DFT results

C6H17AsN2O5 [No. 2]
functional: MACE-MPA-0+D3(BJ) (machine-learned potential)
formation energy: -0.61 eV atom⁻¹

Pt10FeNi [P2/m]
functional: PET-OMat-S (machine-learned potential)
remark: not the ground state
formation energy: -0.03 eV atom⁻¹

KGaS2 [I-42d]
functional: DFT (LDA)
formation energy: -1.11 eV atom⁻¹

La3RuGa2Zn3 [P-62m]
functional: r²SCAN+SOC
formation energy: -0.45 eV atom⁻¹

Mn2Fe3Co3 [No. 166]
functional: DFT-PBEsol
remark: doubtful
formation energy: 0.05 eV atom⁻¹

Cs2SeS2 [No. 36]
functional: DFT-HSE06
formation energy: -0.90 eV atom⁻¹

BaPbSnO4 [Cmc21]
functional: DFT (LDA)
remark: doubtful: it includes the strain energy of another functional's geometry
formation energy: -2.11 eV atom⁻¹

HgSnGaF6 [No. 143]
functional: rev-vdW-DF2
formation energy: -2.13 eV atom⁻¹

SrTiNiAs2 [No. 5]
functional: DFT-PBEsol
formation energy: -0.81 eV atom⁻¹

Li6Ba4TaNbN8 [No. 5]
functional: rev-vdW-DF2
remark: doubtful: it includes the strain energy of another functional's geometry
formation energy: -0.99 eV atom⁻¹

PtAs2O2 [No. 166]
functional: vdW-DF-cx
formation energy: -0.30 eV atom⁻¹

Pd2AuIn [No. 123]
functional: MS1
formation energy: -0.47 eV atom⁻¹